Computed values

monoclinic ZrO2 (P21/c, no. 14), Y–H defect pair (Y_Zr–H_i), charge +1, spin 1/2, about C1 symmetry, nucleus: O with 3 Zr at 2.06 to 2.14 Å, 4.96 Å from the atom with the most spin by r²SCAN on HSE06 geometries (remark: a lower, rearranged state exists) -> ¹⁷O NQCC 0.84 MHz, N↑ − N↓ in the atom's Voronoi cell 0.034 electrons
Al(CH3)2ClI* → Al(CH3)2Cl* + I* on θ-CuAl2(101) (Al/Cu-terminated) by harmonic transition-state theory on r²SCAN+rVV10//rev-vdW-DF2 (remark: the same calculation in rev-vdW-DF2 missed its lab check on barriers) -> log10 of the forward rate constant in s⁻¹ at 200 °C 9.0, log10 of the forward rate constant in s⁻¹ at 300 °C 9.7, log10 of the forward rate constant in s⁻¹ at 400 °C 10.2, base-10 logarithm of the per-site reverse rate constant in s⁻¹ at 300 °C and unit coverages 3.9
alpha-Al2O3 (R-3c), C on Al's site next to Si on Al's site, charge -1, spin 1/2, about C1 symmetry, nucleus: O with 1 C at 1.43 Å and 3 Al at 1.92 to 2.07 Å, 1.43 Å from the atom with the most spin by DD-PBE0 on HSE06 geometries -> ¹⁷O Fermi contact term -18.1 MHz, anisotropic part b of the ¹⁷O hyperfine interaction (A∥ = a_iso + 2b) -11.2 MHz, ¹⁷O NQCC -7.96 MHz, N↑ − N↓ in the atom's Voronoi cell 0.055 electrons
wurtzite GaN (P63mc), Mn on Ga's site next to P on N's site, charge 0, spin 2, about C3v symmetry, nucleus: Mn with 3 N at 1.99 Å and 1 P at 2.24 Å, part of the defect and with the most spin by DD-PBE0 on HSE06 geometries -> N↑ − N↓ in the atom's Voronoi cell 3.839 electrons
O-site F dopant in amorphous InGaZnO (In/Ga/Zn = 3/1/2), 4-fold O site, pre-defect distances 1.96/2.05 Å to Zn and 2.11/2.31 Å to In by DD-PBE0 (remark: a learned potential made the glass; not checked against measurements; one site in one model) -> Fermi level, counted upwards from the conduction band minimum, at which the ion takes two electrons and parts into a neutral O vacancy and a distant ion (charge +1) 0.64 eV
Ge_Si defect near the interface between amorphous SiO2 and the amorphous InGaZnO4 beneath it, 4-coordinated site (all O) in amorphous SiO2, 5.7 Å away from interface 2 by HISS (remark: one site in one model; shallow levels aren't counted) -> only stable charge state within the gap of amorphous InGaZnO4 0.00 e
first intermediate in the aqueous cleavage of the Ge-Ge bond of Ge(OH)3-GeH3 (a cluster model of germanium) by NH2O⁻, 3 further explicit waters, etchant at 1 mol/L, associative path; at this point: adduct by ωB97M-V/SMD//B3LYP-D4 -> Wiberg bond order between the central Ge and the leaving Ge 0.88, IAO charge on the central Ge atom 1.33 e, IAO-derived partial atomic charge on the Ge being displaced 0.21 e
alpha-Ga2O3 (R-3c, no. 167), interstitial Pd atom (Pd_i) by DD-RSH-CAM (remark: a lower state may be missing; less sure for a partly filled d or f shell; the host's gap may be too wide; this method missed its lab check) -> E(3+/2+) - E_VBM 2.51 eV, E_CBM - E(3+/2+) 3.38 eV, E(2+/+) - E_VBM 4.28 eV, E_CBM - E(2+/+) 1.61 eV, E(+/0) - E_VBM 4.87 eV, donor ionization energy (+/0) 1.02 eV